{"compound": "clean Si(001) 2×1", "system": "reaction GeH4(g) → GeH3* + H* (dissociative adsorption) at neighbouring atoms of two dimers in one row (bare Si and bare Si), periodic surface cell, 2.36 nm²", "method": "HSE06-D3(BJ)//r2SCAN+rVV10", "remark": "r2SCAN+rVV10 missed its lab check on barriers; other bonds change too; the product isn't quite the equation's", "reverse barrier [eV]": 1.71}